Computed values

tetragonal Ba3V2O7 [I4/mmm]; HSE; calculated E_g (direct): 2.28 eV; volumetric mass density: 6.23 g/cm3; E_compound − E_competing phases: 71 meV per atom
RbCuPdS5 [P21/m]; r2SCAN+rVV10, averaged at 300 K; direction-averaged hole mass: 1.26 m0
cubic Ta3Si2N [P4132]; r²SCAN; volumetric mass density: 12.48 g/cm3; E_compound − E_competing phases: 329 meV per atom; E_coh: 6.87 eV per atom; Fermi-level density of states: 0.47 per eV per atom
orthorhombic Al2SnS4 [Cccm]; r2SCAN+rVV10; net magnetization: 0.0 μB/atom
AgZn2InTe4 [I-4], carriers: holes; HSE06 with spin-orbit coupling where it matters, at 300 K; m*_DOS,h (HSE06): 0.65 m0
rhombohedral GeMoO2 [R-3m]; vdW-DF-cx; volumetric mass density: 7.09 g/cm3; E_compound − E_competing phases: 188 meV per atom; Fermi-level density of states: 0.33 per eV per atom
cubic TiW3 [Fm-3m]; GGA-PBEsol; net magnetization: 0.0 μB/atom
orthorhombic Cs2ZnTe2 [Ibam]; r²SCAN; E_f: -1.1 eV per atom
Ca3Bi2O [Pbam], (130) surface; r2SCAN+rVV10 (remark: perhaps lowered by a distortion); surface energy: 0.7 J m⁻²
orthorhombic BaGd2NiO5 [Immm]; HSE; maximum local magnetic moment: 6.87 μ_B; μ_0M_s: 0.00 T; energy of the lowest non-ferromagnetic order relative to the ferromagnetic state: -21 meV per magnetic atom
monoclinic Cu7PdSb8F48 [C2/m]; r²SCAN; volumetric mass density: 3.97 g/cm3; E_compound − E_competing phases: 61 meV per atom; E_coh: 3.63 eV per atom; Fermi-level density of states: 0.35 per eV per atom
Ba3ZnAl4 [Pmmn], (110) surface; r²SCAN; surface energy: 0.5 J m⁻²
orthorhombic MgIrO4 [Cmmm]; r²SCAN; E_f: -1.5 eV per atom
orthorhombic NbSe5 [Cmcm]; rev-vdW-DF2; net magnetization: 0.0 μB/atom
monoclinic Cd11Pd(CN2)12 [C2/m]; B3LYP; volume: 14 Å3/atom
tetragonal ordered Mg0.75Zn0.25Te(110) [I-42m]; r2SCAN+rVV10; surface energy: 0.5 J m⁻²